First-principles data

rVV10 gives a 2D form of In₂Sb₂Se₃Te₃ in P1, No. 1 (2-layer slab) a density of states within about 0.2 eV of the Fermi level of 0.299 states/eV per atom.

PBEsol gives a (110) slab of CrPd₄ intermetallic in I4/m, No. 87 (thickness t = 4.3 Å) (remark: not the ground state) a density of states within about 0.2 eV of the Fermi level of 1.247 states/eV per atom, a spin polarisation near the Fermi level of 53.42 % and a largest spin moment on one atom of 2.987 μB.

HSE06 predicts that the Ti₃B₃N (001) surface in Cmcm, No. 63 (thickness t = 4.5 Å) has a density of states within about 0.2 eV of the Fermi level of 0.346 states/eV per atom.

HSE06 predicts that the calcium gold arsenide CaAuAs in P6̄m2, No. 187 has a density of states within about 0.2 eV of the Fermi level of 0.189 states/eV per atom and a mean Fermi velocity of 5.087 10⁵ m/s.

vdW-DF predicts that a (010) slab of Y₂IrNi intermetallic in P2₁/m, No. 11 (thickness t = 8.1 Å) has a density of states within about 0.2 eV of the Fermi level of 0.644 states/eV per atom.

HISS gives a (010) slab of zirconium titanium nitride Zr₂Ti₃N₅ in Immm, No. 71 (thickness t = 6.6 Å) (remark: doubtful) a density of states within about 0.2 eV of the Fermi level of 0.326 states/eV per atom.

mBEEF predicts that the (110) surface of Hf2MoRu in P4/mmm (11.4 Å film) has a density of states within about 0.2 eV of the Fermi level of 1.113 states/eV per atom.

HSE06 gives the (100) surface of Ta3WMo in C2/m (13.1 Å film) a density of states within about 0.2 eV of the Fermi level of 0.746 states/eV per atom.